First-principles data

bare Cu(111), surface Cu atom (bonded to 9 Cu, and to W of the adsorbate; 0.1 Å below the adsorbate-free surface's top heavy atom) beside the adsorbed product of the step WCl4* → WCl3* + Cl* (earlier: WCl5 dissociates at its bond to Cl), coverage 1.14 per nm²; RPBE ΔSCF on r2SCAN+rVV10 geometries (remark: its lab check passed, but had no case like this; the product may have lower forms); Cu 2p3/2 binding energy (referenced to the Fermi level, calibrated to one measured line) 932.97 eV; Cu 2p3/2 CLS relative to the substrate component 0.16 eV